Cs1 O6 Sc1 Se2 in Pnma, no. 62 / r2SCAN meta-GGA / electronic permittivity 3.17 / refractive index 1.78 / birefringence 0.163 / reflectance below the gap 0.079 / electronic polarisability 17.4 Å³ per formula unit / highest polar longitudinal frequency 893 cm-1
Hg1 O2 Sr1 in R-3m, no. 166 / HSE06 hybrid DFT / electronic permittivity 3.34 / refractive index 1.83 / birefringence 0.261 / reflectance below the gap 0.086 / electronic polarisability 8.46 Å³ per formula unit